First-principles data

According to r2SCAN+rVV10, MgF2(100) on a RuAl(100) substrate (remark: an idealized interface; this method failed its lab check) has an inverse interface capacitance with relaxed ions of -6.3 m²/F and an added equivalent oxide thickness with relaxed ions of -2.2 Å.